| Compound | Case | Theory | Remark | Molecular adsorption energy (negative if bound) [eV] |
|---|---|---|---|---|
| amorphous Si3N4 with 4.3 NH2 and 4.3 NH per nm² | MoO2Cl2 adsorbed on a full inhibitor layer of 2,2,6,6-tetramethyl-3,5-heptanedione (enol) (bound by Hthd + NH2* → C11H19O2* + NH3; 1.7 per nm²), 1.16 nm² cell | rev-vdW-DF2//r2SCAN+rVV10 | not checked against measurements; one patch of a glass that a learned potential made; the slab has a lower form | -0.35 |
| bare ruthenium(0001) | HfCl4 adsorbed on a full inhibitor layer of bis(dimethylamino)dimethylsilane (bound by SiMe2(NMe2)2 → SiC6H17N2* + ½ H2; 1.9 per nm²), 1.57 nm² supercell | r2SCAN+rVV10 | not checked against measurements | -0.86 |
| bare W(110) | bis(ethylcyclopentadienyl)ruthenium adsorbed, 1.13 nm² cell | optB88-vdW//r2SCAN+rVV10 | not checked against measurements; crowded by its periodic images; the adsorbed molecule has a nearly broken bond | -3.54 |
| OH-terminated amorphous SiO2 (4.1 OH nm⁻²) | (cyclopentadienyl)tris(dimethylamido)hafnium adsorbed on a full inhibitor layer of 2,2,6,6-tetramethyl-3,5-heptanedione (enol) (bound by Hthd + OH* → C11H19O2* + H2O; 1.4 per nm²), 1.45 nm² supercell | r2SCAN+rVV10 | not checked against measurements; one patch of a glass that a learned potential made; the reference layer relaxed to a lower form; the slab has a lower form | -0.88 |
| bare TiN(100) slab | tricarbonyl(trimethylenemethane)ruthenium adsorbed on a full inhibitor layer of methanethiol (bound by MeSH → CH3S* + ½ H2; 6.2 per nm²), 1.78 nm² supercell | rev-vdW-DF2//r2SCAN+rVV10 | not checked against measurements | -0.39 |
| non-crystalline Al2O3 with an areal fluorine density of 7.2 atoms nm⁻² | MoOCl4 adsorbed, 1.11 nm² supercell | r2SCAN+rVV10 | not checked against measurements; includes a rearrangement of the surface; one patch of a glass that a learned potential made; the slab has a lower form | -1.26 |
| bare copper(111) | tricarbonyl(2,3-dimethylbutadiene)ruthenium adsorbed on a full inhibitor layer of butanethiol (bound by BuSH → C4H9S* + ½ H2; 6.1 per nm²), less one molecule per cell,, 1.48 nm² supercell | r2SCAN+rVV10 | not checked against measurements | -0.61 |
| OH-terminated amorphous HfO2 (6.7 OH nm⁻²) | tetrakis(dimethylamido)hafnium adsorbed on a full inhibitor layer of trimethoxy(propyl)silane (bound by Si(nPr)(OMe)3 + H* → SiC5H13O2* + CH4O; 2.5 per nm²), 1.19 nm² supercell | r2SCAN+rVV10 | not checked against measurements; one patch of a glass that a learned potential made | -0.69 |
| bare Mo(110) | butylphosphonic acid adsorbed, 1.12 nm² cell | rev-vdW-DF2//r2SCAN+rVV10 | this method missed its lab check on desorption | -1.75 |